Computed values

* Pt$_3$Ag$_2$Cu (P$\bar{3}$m1, #164), ε = +2% along [11$\bar{2}$0], all other strain components zero: DFT (r2SCAN) DOS within ~0.2 eV of E$_F$ 0.408 states/eV per atom, E$_{strain}$ 5.769 meV per atom, uniaxial stress (tension positive) 5.798 GPa
* RbCdYBr$_5$Cl (P1, #1), +1% [001] uniaxial strain: DD-PBE0 calculated E$_g$ 6.19 eV
* Hf$_2$ZrAg (P4/mmm, #123): DFT (PBEsol) bulk modulus 117 GPa
* NiWS$_4$ (P2/c, #13): DFT-LDA DOS within ~0.4 eV of E$_F$ 0.609 states/eV per atom